InGaZnO₄ (amorphous, low density, 5.24 g/cm³), O atom (bonded to 2 Ga and 2 Zn; 3.80 Å from the defect) at an O vacancy (charge 0; the missing O was bonded to 2 In and 2 Zn; nearest metals In at 1.7 Å, Zn at 1.9 Å, In at 2.1 Å, Zn at 2.1 Å and Ga at 3.4 Å); r2SCAN meta-GGA (remark: not checked against measurements; a learned potential made the glass; with the core hole its sign may differ); O 1s XPS binding energy shift (initial-state approximation) referenced to the mean of all O sites in the defect-free film 0.76 eV; initial-state contribution to the O 1s binding energy shift, referenced to the same atom with no defect present 0.06 eV